DFT results

LAK on r2SCAN geometries predicts that an H atom (neighbours Zn at 1.65 Å (which has 3 O), Zn at 1.72 Å (3 O); nearest O at 2.73 and 2.78 Å) at interstitial H (charge -1; as H on metal; nearest metals Zn at 1.7 Å, Zn at 1.7 Å, Ga at 3.3 Å, Zn at 3.5 Å and In at 3.7 Å) in reduced-density amorphous InGaZnO4 (ρ = 5.53 g cm⁻³) (remark: such values missed their lab check, which had only other elements; a learned potential made the glass; usually not the lowest form at this charge) has a quadrupole coupling C_Q of ²H of 0.059 MHz and a field-gradient asymmetry η of 0.45.